When CaCdUF8 (I-4m2) is calculated with DFT (r2SCAN) (remark: the magnetic order is undecided), the net magnetic moment μ is 0.18 μB/atom.
When the sodium rhodium arsenide NaRhAs (P4/nmm, No. 129) is calculated with DFT (r2SCAN), the cell volume per atom is 18.9 A^3/atom.